| Crystal | Case | Functional | Remark | ²H quadrupole coupling constant C_Q [MHz] | Electric-field-gradient (EFG) asymmetry η |
|---|---|---|---|---|---|
| Ga2O3 in the amorphous state | H atom (of a hydroxyl; nearest O at 0.979 and 1.99 Å; its O has Ga at 1.96 Å (which has 4 O), Ga at 2.15 Å (6 O), Ga at 2.25 Å (5 O)) at interstitial H (charge +1; as a hydroxyl; nearest metals Ga at 2.5 Å, Ga at 2.7 Å, Ga at 2.8 Å, Ga at 2.8 Å and Ga at 2.8 Å) | LAK on r2SCAN geometries | such values missed their lab check, which had only other elements; a learned potential made the glass | 0.254 | 0.03 |
| In2O3 in the amorphous state | H atom (neighbours In at 1.83 Å (which has 4 O), In at 2.20 Å (5 O); nearest O at 2.83 and 2.92 Å) at an O vacancy holding one H (charge +1; as H on metal; the missing O was bonded to 3 In; nearest metals In at 2.1 Å, In at 2.3 Å, In at 3.1 Å, In at 3.7 Å and In at 3.9 Å) | r2SCAN | such values missed their lab check, which had only other elements; a learned potential made the glass; includes a lasting rearrangement of the glass | 0.040 | 0.51 |
| a-InGaZnO4 obtained at a quenching rate of 270 K ps⁻¹ | H atom (of a hydroxyl; nearest O at 0.971 and 1.97 Å; its O has Ga at 1.92 Å (which has 5 O), Zn at 2.01 Å (4 O), In at 2.50 Å (5 O)) at interstitial H (charge -1; as a hydroxyl; nearest metals Zn at 2.4 Å, Ga at 2.4 Å, Ga at 2.5 Å, In at 2.7 Å and Zn at 2.7 Å) | r2SCAN | such values missed their lab check, which had only other elements; a learned potential made the glass; the structure isn't a minimum in HSE06; it may ionize in a larger cell; metals trap two of the electrons, and in HSE06 such forms are almost never as stable as charge +1 | 0.278 | 0.05 |
| amorphous In-Ga-Zn-O (In:Ga:Zn = 10:1:1) | H atom (of a hydroxyl; nearest O at 0.994 and 1.68 Å; its O has Zn at 1.98 Å (which has 5 O), Zn at 2.11 Å (4 O), In at 2.28 Å (5 O)) at an O vacancy holding two H (charge +2; as one H on metal and a hydroxyl; the missing O was bonded to 2 In, 1 Ga and 1 Zn; nearest metals In at 2.1 Å, Zn at 2.2 Å, In at 2.2 Å, Ga at 2.4 Å and Ga at 3.7 Å) | r2SCAN | such values missed their lab check, which had only other elements; a learned potential made the glass | 0.207 | 0.04 |
| amorphous In-Ga-Zn-O (In:Ga:Zn = 1:3:6) | H atom (of a hydroxyl; nearest O at 0.976 and 2.44 Å; its O has Ga at 2.06 Å (which has 5 O), Zn at 2.07 Å (4 O), In at 2.36 Å (5 O); H at 1.70 Å) at an O vacancy holding two H (charge +2; as one H on metal and a hydroxyl; the missing O was bonded to 1 In, 1 Ga and 1 Zn; nearest metals Ga at 2.1 Å, Zn at 2.5 Å, In at 2.7 Å, Zn at 3.3 Å and Ga at 3.5 Å) | LAK on r2SCAN geometries | such values missed their lab check, which had only other elements; a learned potential made the glass | 0.266 | 0.05 |
| amorphous In-Zn oxide (In:Zn = 1:1) | H atom (neighbours Zn at 1.61 Å (which has 3 O), Zn at 1.91 Å (4 O); nearest O at 2.67 and 2.73 Å) at an O vacancy holding two H (charge 0; as two H on metals; the missing O was bonded to 2 In and 1 Zn; nearest metals Zn at 1.9 Å, In at 2.0 Å, In at 2.1 Å, In at 3.1 Å and In at 3.4 Å) | LAK on r2SCAN geometries | such values missed their lab check, which had only other elements; a learned potential made the glass; includes a lasting rearrangement of the glass | 0.052 | 0.52 |
| amorphous In-Ga-Zn-O (In:Ga:Zn = 1:2:1) | H atom (of a hydroxyl; nearest O at 0.969 and 2.32 Å; its O has Ga at 2.15 Å (which has 5 O), In at 2.19 Å (6 O), In at 2.27 Å (3 O)) at interstitial H (charge -1; as a hydroxyl; nearest metals In at 2.6 Å, Ga at 2.6 Å, In at 2.6 Å, Ga at 2.9 Å and Ga at 3.3 Å) | r2SCAN | such values missed their lab check, which had only other elements; a learned potential made the glass; metals trap two of the electrons, and in HSE06 such forms are almost never as stable as charge +1; includes a lasting rearrangement of the glass | 0.288 | 0.01 |
| amorphous In-Ga-Zn oxide (In:Ga:Zn = 2:1:1) | H atom (neighbours In at 1.79 Å (which has 4 O), In at 2.02 Å (5 O); nearest O at 2.39 and 2.69 Å) at an O vacancy holding two H (charge 0; as two H on metals; the missing O was bonded to 4 In; nearest metals In at 1.9 Å, In at 2.4 Å, In at 2.6 Å, In at 3.5 Å and In at 3.6 Å) | LAK on r2SCAN geometries | such values missed their lab check, which had only other elements; a learned potential made the glass; includes a lasting rearrangement of the glass | 0.048 | 0.62 |